Calculated properties

* the gas-phase ion-pair formation e⁻ + CrF2 → CrF⁺ + F⁻ + e⁻: r²SCAN-D4//ωB97X-D3(BJ) (remark: not checked against measurements) 0 K thermochemical threshold energy 10.17 eV
* gas-phase dissociative ionization e⁻ + SiMe3(dmp) → SiMe2(dmp)⁺ + CH3 + 2 e⁻, dmp: 3-dimethylaminopropyl: PBE0-D3(BJ)//ωB97X-D3(BJ) (remark: not checked against measurements) 0 K thermochemical threshold energy 7.44 eV